DFT results

Task: estimate the r²SCAN+SOC result for CaIrO<sub>3</sub> (calcium iridate) (space group P6<sub>3</sub>22) (+1.5% biaxial (0001) strain at constant perpendicular cell length).
Answer: density of states N(E) averaged over approximately E<sub>F</sub> ± 0.2 eV 0.350 states/eV per atom, strain energy 4.176 meV atom⁻¹ and average in-plane stress (tensile positive) 3.164 GPa

Task: estimate the DFT-PBEsol result for LaPdCuLi (space group R3m) (+2.4% shear deformation between [11-20] and [1-100]).
Answer: density of states N(E) averaged over approximately E<sub>F</sub> ± 0.2 eV 0.499 states/eV per atom, mean Fermi speed 4.299 10⁵ m/s, strain energy 0.965 meV atom⁻¹ and τ 0.653 GPa

Q: What does WC give for Na<sub>4</sub>Si<sub>3</sub>Ge (space group Pmm2) ((010) in-plane biaxial strain of -1%)?
A: The density of states N(E) averaged over approximately E<sub>F</sub> ± 0.2 eV is 0.256 states/eV per atom.

Q: What does DFT (LDA) give for Y<sub>8</sub>Pd (space group P-62m)?
A: The density of states N(E) averaged over approximately E<sub>F</sub> ± 0.2 eV is 1.282 states/eV per atom.

Task: estimate the DFT-PBEsol result for CuSiP2 (space group I-42d) (-3.6% uniaxial strain along [100], other dimensions held).
Answer: density of states N(E) averaged over approximately E<sub>F</sub> ± 0.2 eV 0.489 states/eV per atom, strain energy 7.414 meV atom⁻¹ and applied uniaxial stress (σ > 0 for tension) -3.783 GPa

Task: estimate the TASK result for AuZn<sub>2</sub>Pb (space group P4/mmm).
Answer: density of states N(E) averaged over approximately E<sub>F</sub> ± 0.2 eV 0.315 states/eV per atom and mean Fermi speed 11.66 10⁵ m/s

Q: What does SCAN give for Sc<sub>3</sub>CoPt<sub>2</sub> (space group P4/mmm) ((001) in-plane biaxial strain of +1.5%)?
A: The density of states N(E) averaged over approximately E<sub>F</sub> ± 0.2 eV is 0.373 states/eV per atom.

Task: estimate the DFT-r2SCAN result for Y2Al3Si2 (space group C2/m) (-3.6% biaxial strain in the (100) plane).
Answer: density of states N(E) averaged over approximately E<sub>F</sub> ± 0.2 eV 0.279 states/eV per atom, strain energy 35.72 meV atom⁻¹ and average in-plane stress (tensile positive) -8.739 GPa

Task: estimate the DFT-PBEsol result for Cu<sub>8</sub>Ga (space group I4/mmm) (-1% axial strain in the [001] direction).
Answer: density of states N(E) averaged over approximately E<sub>F</sub> ± 0.2 eV 0.325 states/eV per atom, strain energy 0.201 meV atom⁻¹ and applied uniaxial stress (σ > 0 for tension) -0.463 GPa

Task: estimate the DFT (LDA) result for Sc2Cr2CSi2 (space group C2/m) (at 16 GPa).
Answer: density of states N(E) averaged over approximately E<sub>F</sub> ± 0.2 eV 0.365 states/eV per atom

Q: What does HSE06+D3(BJ) give for AsSe<sub>2</sub> (space group R-3m) (with the lattice vectors of SbSe<sub>2</sub>)?
A: The density of states N(E) averaged over approximately E<sub>F</sub> ± 0.2 eV is 0.571 states/eV per atom.

Q: What does WC give for CoPt<sub>2</sub> (space group I4/mmm)?
A: The density of states N(E) averaged over approximately E<sub>F</sub> ± 0.2 eV is 0.911 states/eV per atom, the mean Fermi speed is 4.360 10⁵ m/s, the spin polarisation near the Fermi level is -51.36 % and the largest on-site spin moment is 2.041 μB.

Q: What does DFT (LDA) give for La<sub>4</sub>TiPS<sub>2</sub> (space group P2/m)?
A: The density of states N(E) averaged over approximately E<sub>F</sub> ± 0.2 eV is 1.028 states/eV per atom and the spin polarisation near the Fermi level is 31.41 %.

Task: estimate the DFT-HSE06 result for FeCo<sub>3</sub>Ni (space group P2<sub>1</sub>/m).
Answer: density of states N(E) averaged over approximately E<sub>F</sub> ± 0.2 eV 0.381 states/eV per atom, spin polarisation near the Fermi level -51.61 % and largest on-site spin moment 3.216 μB

Task: estimate the SCAN result for Zr2IrRu3 (space group R-3m) (+0.75% biaxial strain in the (0001) plane) (remark: doubtful: the average over energy may be far from the value at the Fermi level itself, and can even change the other way).
Answer: density of states N(E) averaged over approximately E<sub>F</sub> ± 0.2 eV 1.091 states/eV per atom

Q: What does mBEEF give for TaAg<sub>2</sub>Cu (space group P4/mmm)?
A: The density of states N(E) averaged over approximately E<sub>F</sub> ± 0.2 eV is 0.531 states/eV per atom and the mean Fermi speed is 5.548 10⁵ m/s.